Computed values

w-aluminum nitride, O–vacancy complex (O_N–V_Al), in its lowest form at each charge; DFT-HSE06 (remark: the spin is unsure; not checked against measurements); lowest principal value of the elastic dipole (positive if it expands the crystal) (charge 0): 1.3 eV; middle principal value of the elastic dipole (positive if it expands the crystal) (charge 0): 1.6 eV; highest principal value of the elastic dipole (positive if it expands the crystal) (charge 0): 6.5 eV
diamond cubic silicon, interstitial Ni (Ni_i), in its lowest form at each charge; DFT-HSE06; lowest principal value of the elastic dipole (positive if it expands the crystal) (charge 0): 2.3 eV; middle principal value of the elastic dipole (positive if it expands the crystal) (charge 0): 2.3 eV; highest principal value of the elastic dipole (positive if it expands the crystal) (charge 0): 4.1 eV
β-gallium(III) oxide, Os substituting for Ga (Os_Ga), in its lowest form at each charge; DD-r2SCAN (remark: the supercell may bias an open shell's anisotropy; not checked against measurements); lowest principal value of the elastic dipole (positive if it expands the crystal) (charge +1, Fermi level at the valence band top): 2.7 eV; middle principal value of the elastic dipole (positive if it expands the crystal) (charge +1, Fermi level at the valence band top): 4.7 eV; highest principal value of the elastic dipole (positive if it expands the crystal) (charge +1, Fermi level at the valence band top): 6.7 eV
alpha-germanium, As–F complex (As_Ge–F_i), in its lowest form at each charge; DFT-HSE06; lowest principal value of the elastic dipole (positive if it expands the crystal) (charge 0): 3.7 eV; middle principal value of the elastic dipole (positive if it expands the crystal) (charge 0): 3.7 eV; highest principal value of the elastic dipole (positive if it expands the crystal) (charge 0): 4.6 eV
wurtzite gallium(III) nitride (P6_3mc), interstitial Fe (Fe_i), in its lowest form at each charge; DFT-r2SCAN (remark: not checked against measurements); lowest principal value of the elastic dipole (positive if it expands the crystal) (charge +3, Fermi level at the valence band top): 13.1 eV; middle principal value of the elastic dipole (positive if it expands the crystal) (charge +3, Fermi level at the valence band top): 22.4 eV; highest principal value of the elastic dipole (positive if it expands the crystal) (charge +3, Fermi level at the valence band top): 22.4 eV
ferroelectric orthorhombic hafnia, H–H complex (H_i–H_i), in its lowest form at each charge; DD-r2SCAN (remark: the pair may not be bound; not checked against measurements); lowest principal value of the elastic dipole (positive if it expands the crystal) (charge +2, Fermi level at the valence band top): -1.7 eV; middle principal value of the elastic dipole (positive if it expands the crystal) (charge +2, Fermi level at the valence band top): 5.3 eV; highest principal value of the elastic dipole (positive if it expands the crystal) (charge +2, Fermi level at the valence band top): 11.2 eV
alpha-Al2O3 (R-3c), Co on Al's site, in its lowest form at each charge; DFT-HSE06 (remark: not checked against measurements); lowest principal value of the elastic dipole (positive if it expands the crystal) (charge 0): -0.2 eV; middle principal value of the elastic dipole (positive if it expands the crystal) (charge 0): -0.1 eV; highest principal value of the elastic dipole (positive if it expands the crystal) (charge 0): -0.1 eV
3C-silicon carbide, interstitial N (N_i), in the lowest form on its migration path; DFT-HSE06 (remark: not checked against measurements); lowest principal value of the elastic dipole (positive if it expands the crystal) (charge +1, Fermi level at the valence band top): 8.6 eV; middle principal value of the elastic dipole (positive if it expands the crystal) (charge +1, Fermi level at the valence band top): 12.2 eV; highest principal value of the elastic dipole (positive if it expands the crystal) (charge +1, Fermi level at the valence band top): 24.6 eV
ordered Hf0.5Zr0.5O2 (Pc), H–O complex (H_i–O_i), an ordered alloy, in its lowest form at each charge; DD-r2SCAN (remark: not checked against measurements); lowest principal value of the elastic dipole (positive if it expands the crystal) (charge -3, Fermi level at the valence band top): 2.0 eV; middle principal value of the elastic dipole (positive if it expands the crystal) (charge -3, Fermi level at the valence band top): 18.3 eV; highest principal value of the elastic dipole (positive if it expands the crystal) (charge -3, Fermi level at the valence band top): 28.0 eV
IGZO (P2/m), oxygen divacancy (V_O–V_O), with its cations ordered, in its lowest form at each charge; DFT-HSE06 (remark: not checked against measurements); lowest principal value of the elastic dipole (positive if it expands the crystal) (charge +2, Fermi level at the valence band top): -8.2 eV; middle principal value of the elastic dipole (positive if it expands the crystal) (charge +2, Fermi level at the valence band top): 7.3 eV; highest principal value of the elastic dipole (positive if it expands the crystal) (charge +2, Fermi level at the valence band top): 15.5 eV
ZrSiO4 (I41/amd), P on Si's site, in its lowest form at each charge; DFT-HSE06 (remark: not checked against measurements); lowest principal value of the elastic dipole (positive if it expands the crystal) (charge -1, Fermi level at the valence band top): 5.5 eV; middle principal value of the elastic dipole (positive if it expands the crystal) (charge -1, Fermi level at the valence band top): 6.0 eV; highest principal value of the elastic dipole (positive if it expands the crystal) (charge -1, Fermi level at the valence band top): 14.2 eV